Computed values

| Crystal | Space group | Method | Calculated Eg (direct) [eV] | measured |
|---|---|---|---|---|
| Ca2AuP | R3m | HSE06 | 1.124 | - |
| hcp Ar | P63/mmc | HSE06+D3 | 10.20 | Ar (fcc, Fm-3m): band gap = 14.15 eV |